At the HSE06 hybrid DFT level, a tellurium substitutional neighboring a tellurium substitutional in diamond cubic Si (charge +1, spin 1/2, about C3v symmetry, nucleus: Te with 3 Si at 2.57 Å, part of the defect, 4.18 Å from the atom with the most spin) (remark: probably depends on the cell's size; the isotropic part lacks core polarization; in a test radical the isotropic part was over 25% off the all-electron value) shows an isotropic ¹²⁵Te hyperfine coupling a of -215 MHz and an anisotropic ¹²⁵Te hyperfine constant b (A∥ = a + 2b) of -9.45 MHz.
According to HSE06 hybrid DFT, a Ga vacancy with added 2 H near the interface of SiO2 on the polar faces of GaN (depth 3.3 Å in the GaN, Ga-polar (0001) face against SiO$_{2}$, interface 1) (remark: one site in one model; not checked against measurements) has a binding energy against dissociation into 2 free H atoms (positive = bound), with charge 0 conserved of 9.52 eV, a binding energy against dissociation into 2 free H atoms (positive = bound), with charge -1 conserved of 9.73 eV, an E$_{bind}$ (positive = bound) referenced to 2 H atoms in vacuum, E$_{F}$ = (E$_{VBM}$ + E$_{CBM}$)/2 of GaN of 9.73 eV and a binding energy relative to 2 atomic H (positive if bound), E$_{F}$ = E$_{VBM}$ + E$_{g}$ of GaN of 7.16 eV.
At the r²SCAN ΔSCF level, a substitutional scandium impurity at the aluminum site neighboring a nitrogen monovacancy in 2H-AlN (charge +1, atom: N with 3 Al at 1.87 to 1.88 Å and 1 Sc at 2.02 Å, 2.0 Å from the defect) (remark: such values missed their lab check) shows a N 1s core-level shift (CLS) referenced to the ideal bulk crystal of 0.13 eV, an initial-state contribution to the N 1s core-level shift relative to the perfect crystal of 0.32 eV and a final-state contribution to the N 1s core-level shift relative to the perfect crystal of -0.19 eV.
At the HSE06 hybrid DFT level, F on C's site next to Ti on Si's site in 4H-SiC (P63mc) (4H polytype, charge 0, spin 1/2, on the hexagonal site of Si and the quasi-cubic site of C, about Cs symmetry, nucleus: Si with 4 C at 1.87 to 1.90 Å, 3.25 Å from the atom with the most spin, mean of 2 alike) (remark: the isotropic part lacks core polarization) shows an eigenvalue of A(²⁹Si) closest to zero of -8.65 MHz, a ²⁹Si hyperfine parameter A$_{2}$ (principal values ordered by magnitude) of -8.88 MHz and a ²⁹Si A-tensor eigenvalue of greatest magnitude of -10.7 MHz.
At the r²SCAN with HSE06 band edges level, Sr on Nb's site in ferroelectric LiNbO3 (R3c) shows a highest stable charge state of 3 e and a minimum stable charge state of -3 e.
According to r2SCAN meta-GGA, a chlorine interstitial in orthorhombic RhSi (No. 62) (kick-out configuration with Cl on the Si site, in equilibrium with 1 bar HCl and 1 bar H$_{2}$, provided no compound precipitates) (remark: not checked against measurements) has a log10 of the chlorine solubility (atoms per host atom) at 100 °C of -85.7, a log10 of the chlorine solubility (atoms per host atom) at 400 °C of -49.8 and a log10 of the chlorine solubility (atoms per host atom) at 800 °C of -33.0.
At the HSE06 on r²SCAN geometries level, an O atom (bonded to 1 In and 3 Zn; 3.59 Å from the defect) at an O vacancy (charge +2; the missing O was bonded to 1 In and 3 Zn; nearest metals Zn at 1.8 Å, In at 2.5 Å, Zn at 2.5 Å, Zn at 2.6 Å and In at 3.3 Å) in amorphous In-Zn-O with In:Zn = 1:2 (remark: such values missed their lab check; a learned potential made the glass; includes a lasting rearrangement of the glass) shows a ¹⁷O QCC (C_Q) of 1.84 MHz.
At the harmonic transition-state theory on RPBE//rev-vdW-DF2 level, the reaction Rh(hfac)(CO)2* → Rh(CO)2* + hfac* on Rh(211) precovered with 5.6 CH3 per nm² (1.78 nm² cell, hfac: hexafluoroacetylacetonate) (remark: a lower path may have been missed; only an estimate, as no saddle converged; may be too fast, as any rise to the separated fragments isn't counted; DFT didn't follow the whole path) shows a log₁₀ of the reaction probability per gas-surface collision at 300 °C, without blocking by the layer of -33.4.